DFT results

Cu [No. 225], B_i–S_Cu defect pair, supercell of 108 sites, d_pair = 1.83 Å, no host neighbors in common, CN(B–Cu) = 4 / RPBE on rescaled r2SCAN geometries (remark: not checked against measurements; the lone B has another site of nearly the same energy) / E_bind (> 0 attractive, < 0 repulsive) 0.458 eV
isolated Pt atom on a suspended pristine 1H-TaS2 monolayer / r2SCAN+rVV10 on rev-vdW-DF2 geometries (remark: this method missed its lab check; noisy, as this method makes the sheet falsely magnetic) / E_sheet + E_free atom − E_sheet+atom at the most stable site 3.95 eV / transition-state energy for penetration relative to the free atom -1.28 eV
single Mn atom on free-standing monolayer 1H-MoSe2 with one Se of the top layer substituted by O / r2SCAN+rVV10 (remark: this method missed its lab check) / E_sheet + E_free atom − E_sheet+atom at the most stable site 1.55 eV / transition-state energy for penetration relative to the free atom 0.84 eV / energy at the most stable site relative to bulk Mn 1.90 eV / energy at the through-sheet saddle point with respect to bulk manganese 4.29 eV / energy at the global minimum site vs. adatom on the pristine sheet -0.67 eV / energy at the through-sheet saddle point with respect to an adatom on the defect-free sheet 1.72 eV
Al [No. 225], Ru-F complex (substitutional Ru and off-center substitutional F on two Al sites), supercell of 108 sites, pair distance 3.44 Å, ideal sites 4.88 Å apart, 2 shared host neighbours, F with 3 neighbouring Al / PBEsol on rescaled r2SCAN geometries (remark: the same calculation in r2SCAN missed its lab check on indium's pairs in Cu and Ag; takes r2SCAN's k-mesh correction, which is too large for this functional; may include binding to the vacancy beside F; may not be converged with the k-mesh) / E_bind (> 0 attractive, < 0 repulsive) 0.172 eV
one Pd atom on free-standing monolayer graphene with a single C vacancy at 6% biaxial stretching / HSE06+rVV10 on r2SCAN+rVV10 geometries (remark: the same calculation in r2SCAN+rVV10 missed its lab check) / E_sheet + E_free atom − E_sheet+atom at the most stable site 6.15 eV / transition-state energy for penetration relative to the free atom -4.89 eV / energy at the global minimum site vs. adatom on the pristine sheet -4.56 eV / energy at the through-sheet saddle point with respect to an adatom on the defect-free sheet -3.31 eV
single W atom on unsupported single-vacancy (SV) graphene, one C removed and the 3 vacancy-edge atoms exchanged for N / RPBE on r2SCAN+rVV10 geometries (remark: the same calculation in r2SCAN+rVV10 missed its lab check; a lower state that displaces an atom of the sheet isn't counted) / E_sheet + E_free atom − E_sheet+atom at the most stable site 5.33 eV / energy at the global minimum site vs. adatom on the pristine sheet -5.27 eV
one Sb atom on free-standing monolayer 1T-HfS2 with one S vacancy in the upper face / rev-vdW-DF2 on r2SCAN+rVV10 geometries (remark: the same calculation in r2SCAN+rVV10 missed its lab check; may not be converged) / E_sheet + E_free atom − E_sheet+atom at the most stable site 3.11 eV / transition-state energy for penetration relative to the free atom 0.98 eV / energy at the global minimum site vs. adatom on the pristine sheet -2.31 eV / energy at the through-sheet saddle point with respect to an adatom on the defect-free sheet 1.78 eV
single Pt atom on free-standing graphene with a six-atom vacancy (one ring removed) whose 6 edge atoms are substituted by N / rev-vdW-DF2 on r2SCAN+rVV10 geometries (remark: the same calculation in r2SCAN+rVV10 missed its lab check) / E_sheet + E_free atom − E_sheet+atom at the most stable site 4.13 eV / energy at the global minimum site vs. adatom on the pristine sheet -2.28 eV